According to r2SCAN+rVV10 shifted to the HSE06 gap, C10H11AuIN3 [P-1] has a RI at 589 nm (vibration direction 17° from b) of 1.88, an index of refraction at 25° to the a-axis for a wavelength of 589 nm of 2.01 and a refractive index (589 nm, 12° from c) of 2.03.
According to r2SCAN shifted to the HSE06 gap, CaGa2P2 [P63/mmc] has a real part of the refractive index at 589 nm with the electric field perpendicular to c of 3.58 and a n (E ∥ c, λ = 589 nm) of 3.95.